Simulation summary

vacuum-separated HfO2 (101) slab containing 6 cation planes and constructed from the tetragonal structure (space group P42/nmc), indexed on a 3.6 × 3.6 × 5.2 Å cell, 1×2 cell, bare, doped with 1 Si for Hf per 89 Å² cell, dopants in the second cation layer
functional: LDA on r²SCAN+rVV10 geometries
remark: the same calculation in r2SCAN+rVV10 missed its lab check
dopant segregation energy referenced to the film's central layers (negative when segregation is favoured): -0.259 eV per Si